Simulation summary

[a search for the first reaction (r2SCAN), in part estimated by learned potentials] Sr2GdOsO6 in C2/m, #12: mass that the first step takes up as CO2 = 11.1 %